Calculated properties

* parallel-stacked InS bilayer (GaSe structure) along the AbbA BccB → AbbA CaaC sliding path, stacking written from the bottom layer up, anion sites capitalized: LDA (remark: the same calculation in r2SCAN+rVV10 missed its lab check) width of a shear domain wall (Frenkel-Kontorova model) 3.23 nm
* a parallel bilayer of GaSe sliding from AbbA BccB to AbbA CaaC stacking, at +4% biaxial strain, sites lettered from the bottom, anions in capitals: LDA (remark: the same calculation in r2SCAN+rVV10 missed its lab check) width of a shear domain wall (Frenkel-Kontorova model) 3.53 nm
* WSSe bilayer sliding from AbA BcB to AbA CaC stacking, lower layer Se-W-S and upper layer S-W-Se from the bottom, vertical pressure P_z = 4 GPa, site labels in bottom-up order, uppercase anions: rev-vdW-DF2 (remark: the same calculation in r2SCAN+rVV10 missed its lab check; sensitive to the choice of valence shells) width of a shear domain wall (Frenkel-Kontorova model) 2.60 nm
* antiparallel-stacked CdCl2 bilayer (interlayer sliding, AbC AcB → AbC BaC), stacking written from the bottom layer up, anion sites capitalized: optB86b-vdW (remark: the same calculation in r2SCAN+rVV10 missed its lab check) width of a shear domain wall (Frenkel-Kontorova model) 2.68 nm
* parallel bilayer GaS sliding from the AbbA BccB to the AbbA CaaC configuration, vertical pressure P_z = 8 GPa, site labels in bottom-up order, uppercase anions: LDA (remark: the same calculation in r2SCAN+rVV10 missed its lab check) width of a shear domain wall (Frenkel-Kontorova model) 1.81 nm